Calculated properties

## monoclinic ordered CdSe₀.₈₇₅Te₀.₁₂₅ (Pm, no. 6), neutral Se vacancy defect (site 2 of 5), 32-atom supercell, elemental reference states
HSE06 results
formation energy E_f: 3.23 eV

## tetragonal Ag₅Al₄ (I4/mmm, no. 139), neutral C in an interstitial position, 27 atoms per supercell
PBEsol results
N(E) within ~0.4 eV of EF: 0.322 states/eV per atom

## MgGa2 (Fd-3m), neutral Mg vacancy, 48-atom cell
PBEsol results
remark: doubtful
N(E) within ~0.4 eV of EF: 0.449 states/eV per atom

## cubic Fe (Fm3̄m, no. 225)
PBEsol results
remark: doubtful
N(E) within ~0.4 eV of EF: 1.623 states/eV per atom

## CrNbCN (R3m), (11-20) surface, 4.6 Å film
PBEsol results
net magnetic moment μ: 0.09 μB/atom

## trigonal InSiTe₃ (P3̄1m, no. 162), Rh on the Te site, site fraction 1/18
rVV10 results
substitution energy: 1.57 eV

## hexagonal YPd₂Sn (P6₃/mmc, no. 194), (101̄0) surface plane, film 3.9 angstroms in thickness
r2SCAN+SOC results
work function Φ: 3.59 eV

## rhombohedral RuRh₂Pd (R3̄m, no. 166), (112̄0) surface plane, film 8.0 angstroms in thickness
optB86b-vdW results
remark: doubtful: it includes the strain energy of another functional's geometry
surface energy σ: 2.75 J m-2

## hexagonal Cu₆ZnGa (P6̄m2, no. 187), Si on the Ga site, site fraction 1/6
r2SCAN+SOC results
N(E) within ~0.4 eV of EF: 0.283 states/eV per atom

## orthorhombic AcScO₃ (Imma, no. 74), neutral Ac antisite on the Sc site, 30 atoms per supercell
HSE06 results
mean outward displacement of first-shell atoms from the defect site: 0.221 Å
maximum host-atom displacement: 0.383 Å

## rhombohedral Nb₂Cr₃Fe (R3̄m, no. 166), Sc on the Nb site, site fraction 1/8
HSE06 results
N(E) within ~0.4 eV of EF: 0.390 states/eV per atom
spin polarization near the Fermi level: 21.41 %
total magnetic moment per cell: 16.28 Bohr magnetons
maximum atom-resolved spin moment: 3.024 Bohr magnetons

## Y₃Sb₂Te, thin film exposing the (101̄0) face, ~11 Å thick ({211} of the parent cubic lattice), outermost Y replaced by Lu
r²SCAN results
calculated energy gap: 0.00 eV

## BiIn₂SbTe₆, freestanding sheet
PBEsol results
remark: doubtful
ionization potential: 4.97 eV

## tetragonal Ta₂Mo₃ (P4/mmm, no. 123), (001) surface plane, film 8.0 angstroms in thickness
r2SCAN+SOC results
N(E) within ~0.2 eV of EF: 1.384 states/eV per atom

## tetragonal Y₂CuGa (P4/mmm, no. 123), Hg on the Ga site, site fraction 1/8
BEEF-vdW results
N(E) within ~0.4 eV of EF: 0.780 states/eV per atom

## monoclinic Rb₂SrSn₂Se₄ (C2/m, no. 12), (010) surface plane, film 4.2 angstroms in thickness
HSE06 results
calculated minimum direct band gap: 1.780 eV